Computed values

Task: estimate the AM05 result for NiPtO3 [R-3] (remark: not the ground state; doubtful: it includes the strain energy of another functional's geometry).
Answer: formation energy per atom -0.56 eV per atom

Q: What does rev-vdW-DF2 give for Ba2N2At [C2/c] (remark: doubtful: it includes the strain energy of another functional's geometry)?
A: The formation energy per atom is -1.12 eV per atom.

Task: estimate the rev-vdW-DF2 result for a 2D sheet of NbO2I [Pnma] (1-layer-thick film).
Answer: formation energy per atom -2.25 eV per atom

Task: estimate the r2SCAN result for MgTi4InN2 [P-6m2].
Answer: formation energy per atom -1.12 eV per atom

Task: estimate the r²SCAN+rVV10 result for HfSnGe2O8 [Cmmm].
Answer: formation energy per atom -2.31 eV per atom

Task: estimate the r2SCAN result for Ag2GeS3 [P21/c].
Answer: formation energy per atom -0.30 eV per atom
Measurements on Ag2GeS3 (Cmc21) find a formation enthalpy of -198 kJ/mol (298 K, EMF).

Task: estimate the HSE06 result for Zr2CoPt [Pmc21].
Answer: formation energy per atom -0.64 eV per atom

Q: What does r²SCAN+D3(BJ) give for H6InGaN2F6 [Cm] (remark: doubtful: it includes the strain energy of another functional's geometry)?
A: The formation energy per atom is -1.71 eV per atom.

Q: What does r2SCAN give for TaWO4 [Pmn21]?
A: The formation energy per atom is -2.39 eV per atom.

Task: estimate the LDA result for Ba2TiMnSe6 [P-3m1] (remark: not the ground state; doubtful: it includes the strain energy of another functional's geometry).
Answer: formation energy per atom -1.39 eV per atom

Q: What does LDA give for magnesium orthostannate [Pbam] (remark: doubtful: it includes the strain energy of another functional's geometry)?
A: The formation energy per atom is -2.59 eV per atom.

Task: estimate the rVV10 result for a 2D sheet of Sn2WMo2S10 [Cm] (1-layer-thick film).
Answer: formation energy per atom -0.45 eV per atom